When the (100) surface of TiAgIn [C2/m] (14.3 Å film) is calculated with PBEsol+SOC (remark: doubtful: it includes the strain energy of another functional's geometry), the surface energy is 1.35 J m⁻².
When a (100)-oriented Pd2Y3 surface [No. 127] (slab thickness = 3.8 Å) is calculated with optB88-vdW (remark: doubtful: it includes the strain energy of another functional's geometry), the surface energy is 1.36 J m⁻².
When a (110)-oriented Ti4CO surface [No. 109] (slab thickness = 9.9 Å) is calculated with SOGGA (remark: doubtful: it includes the strain energy of another functional's geometry), the surface energy is 3.06 J m⁻².
When a (100)-oriented PdLaGeP surface [No. 129] (slab thickness = 8.3 Å) is calculated with PET-OMat-S (machine-learned potential), the surface energy is 1.04 J m⁻².
We ran HSE03 on a (100)-oriented PtMgBaGe2 surface [No. 119] (slab thickness = 8.8 Å) (remark: doubtful: it includes the strain energy of another functional's geometry) and found that its surface energy is 0.79 J m⁻².
We ran r²SCAN on a (110)-oriented Nb2Ti2CN3 surface [No. 99] (slab thickness = 4.3 Å) and found that its surface energy is 1.44 J m⁻².
When a (110)-oriented Al2Co3Mg surface [No. 123] (slab thickness = 6.1 Å) is calculated with PET-OMat-S (machine-learned potential), the surface energy is 1.92 J m⁻².
When a (110)-oriented Al4PtCa surface [No. 63] (slab thickness = 8.1 Å) is calculated with vdW-DF-cx (remark: doubtful: it includes the strain energy of another functional's geometry), the surface energy is 1.47 J m⁻².